| Formula | Space group | System | Functional | Remark | Result |
|---|---|---|---|---|---|
| cubic VC (vanadium monocarbide) | Fm-3m | under uniaxial tension along [111], all other stress components relaxed | r2SCAN | run without spin, though a magnetic state lies lower at the highest stress; past the first instability in r2SCAN | strain perpendicular to both the pulling direction and [1-10] at 10% axial extension -1.9 %; strain perpendicular to both the pulling direction and [1-10] at 12.5% axial extension -2.3 %; strain perpendicular to both the pulling direction and [1-10] at 15% axial extension -2.7 %; strain perpendicular to both the pulling direction and [1-10] at 17.5% axial extension -3.2 %; strain perpendicular to both the pulling direction and [1-10] at 20% axial extension -3.7 %; strain perpendicular to both the pulling direction and [1-10] at 22.5% axial extension -4.3 % |
| hexagonal V2AlC (vanadium aluminum carbide) | P63/mmc | MAX phase, uniaxial tension along [0001], all other stress components relaxed | r2SCAN | - | lateral strain ε_lat parallel to [2-1-10] at 15% axial extension -1.9 %; lateral strain ε_lat parallel to [2-1-10] at 17.5% axial extension -2.0 %; lateral strain ε_lat parallel to [2-1-10] at 20% axial extension -2.1 %; lateral strain ε_lat parallel to [2-1-10] at 22.5% axial extension -2.1 %; lateral strain ε_lat parallel to [2-1-10] at 25% axial extension -2.1 % |
| cubic NbN (niobium mononitride) | Fm-3m | stretched along [100] with all other stress components relaxed to a constant 2 GPa hydrostatic tension, stress and strain in excess of their hydrostatic values | r2SCAN | in r2SCAN the structure is unstable, or nearly so, even before it's strained | strain perpendicular to both the pulling direction and [010] at 15% axial extension -2.5 % |
| cubic NiSi2 (nickel disilicide) | Fm-3m | CaF2 prototype, tensile axis ∥ [100], all other σij = 0 | r2SCAN | - | lateral strain ε_lat parallel to [010] at 1% axial extension -0.4 %; lateral strain ε_lat parallel to [010] at 2.5% axial extension -1.0 %; lateral strain ε_lat parallel to [010] at 5% axial extension -1.9 %; lateral strain ε_lat parallel to [010] at 7.5% axial extension -2.7 %; lateral strain ε_lat parallel to [010] at 10% axial extension -3.4 %; lateral strain ε_lat parallel to [010] at 12.5% axial extension -4.1 % |
| cubic SiC (silicon carbide) | F-43m | under uniaxial compression along [110], all other stress components relaxed | r2SCAN | - | [001] lateral strain at a longitudinal compressive strain of 0.8% 0.3 %; [001] lateral strain at a longitudinal compressive strain of 2% 0.7 %; [001] lateral strain at a longitudinal compressive strain of 4% 1.3 %; [001] lateral strain at a longitudinal compressive strain of 6% 2.0 %; [001] lateral strain at a longitudinal compressive strain of 8% 2.6 %; [001] lateral strain at a longitudinal compressive strain of 10% 3.2 % |
| cubic CdS (cadmium sulphide) | F-43m | under uniaxial tension along [111], all other stress components relaxed | r2SCAN | - | lateral strain ε_lat parallel to [1-10] at 15% axial extension -3.5 %; lateral strain ε_lat parallel to [1-10] at 16.7% axial extension -3.5 %; lateral strain ε_lat parallel to [1-10] at 17.5% axial extension -3.4 %; lateral strain ε_lat parallel to [1-10] at 18.1% axial extension -3.3 %; lateral strain ε_lat parallel to [1-10] at 18.8% axial extension -3.1 %; lateral strain ε_lat parallel to [1-10] at 20% axial extension -2.6 % |
| cubic ZnSe (zinc(II) selenide) | F-43m | under uniaxial tension along [110], all other stress components relaxed | r2SCAN | - | lateral strain ε_lat parallel to [001] at 30% axial extension -21.4 %; lateral strain ε_lat parallel to [001] at 32.5% axial extension -23.1 %; lateral strain ε_lat parallel to [001] at 35% axial extension -24.7 % |
| InP (indium(III) phosphide) | F-43m | ordered alloy with beryllium at a site fraction x = 1/8 on the indium sublattice, In7BeP8 (F-43m), uncharged cell, stretched in the [111] direction with all other strains free to relax | r2SCAN | - | strain perpendicular to both the pulling direction and [1-10] at 20.6% axial extension -2.6 %; strain perpendicular to both the pulling direction and [1-10] at 21.2% axial extension -2.5 %; strain perpendicular to both the pulling direction and [1-10] at 22.5% axial extension -2.3 % |
| W (tungsten) | Im-3m | ordered alloy with rhenium at a site fraction x = 1/16 on the tungsten sublattice, neutral W15Re supercell, space group Pm-3m, uniaxial tension along [100], transverse stresses relaxed | r2SCAN | - | strain perpendicular to both the pulling direction and [010] at 13.6% axial extension -4.0 %; strain perpendicular to both the pulling direction and [010] at 15% axial extension -4.5 %; strain perpendicular to both the pulling direction and [010] at 17.5% axial extension -5.5 % |
| orthorhombic Si2N2O (disilicon dinitride oxide) | Cmc21 | sinoite structure, c < b < a convention, loaded in tension along [010], lateral stresses free to relax | r2SCAN | - | lateral strain ε_lat parallel to [100] at 1% axial extension -0.2 %; lateral strain ε_lat parallel to [100] at 2.5% axial extension -0.6 %; lateral strain ε_lat parallel to [100] at 5% axial extension -1.3 %; lateral strain ε_lat parallel to [100] at 7.5% axial extension -2.1 %; lateral strain ε_lat parallel to [100] at 10% axial extension -2.9 %; lateral strain ε_lat parallel to [100] at 12.5% axial extension -3.5 % |
| FeAl | Pm-3m | in tension along [111], other stresses relaxed | r2SCAN | a lower, probably false magnetic state was set aside; run without spin, though a magnetic state lies lower at the highest stress; past the first instability in r2SCAN | lateral strain ε_lat parallel to [1-10] at 17.5% axial extension -3.3 %; lateral strain ε_lat parallel to [1-10] at 20% axial extension -3.8 %; lateral strain ε_lat parallel to [1-10] at 22.5% axial extension -4.3 %; lateral strain ε_lat parallel to [1-10] at 25% axial extension -4.7 %; lateral strain ε_lat parallel to [1-10] at 27.5% axial extension -5.1 %; lateral strain ε_lat parallel to [1-10] at 30% axial extension -5.6 % |
| cubic Ru (ruthenium metal) | Fm-3m | under uniaxial tension along [110], all other stress components relaxed | r2SCAN | past the first instability in r2SCAN | strain perpendicular to both the pulling direction and [001] at 5% axial extension 0.0 %; strain perpendicular to both the pulling direction and [001] at 7.5% axial extension -0.1 %; strain perpendicular to both the pulling direction and [001] at 10% axial extension -0.2 %; strain perpendicular to both the pulling direction and [001] at 12.5% axial extension -0.4 %; strain perpendicular to both the pulling direction and [001] at 15% axial extension -0.5 %; strain perpendicular to both the pulling direction and [001] at 17.5% axial extension -0.5 % |
| cubic InAs (indium(III) arsenide) | F-43m | under uniaxial compression along [111], all other stress components relaxed | r2SCAN | - | strain perpendicular to both the compression axis and [1-10] at 0.8% axial shortening 0.2 %; strain perpendicular to both the compression axis and [1-10] at 2% axial shortening 0.5 %; strain perpendicular to both the compression axis and [1-10] at 4% axial shortening 1.0 %; strain perpendicular to both the compression axis and [1-10] at 6% axial shortening 1.5 %; strain perpendicular to both the compression axis and [1-10] at 8% axial shortening 2.1 %; strain perpendicular to both the compression axis and [1-10] at 10% axial shortening 2.7 % |